* MgZnTe2 (magnesium zinc telluride) (P3m1, trigonal), (11-20) surface, 6.6-Å-thick slab: HSE06@PBE valence band maximum below the vacuum level 6.06 eV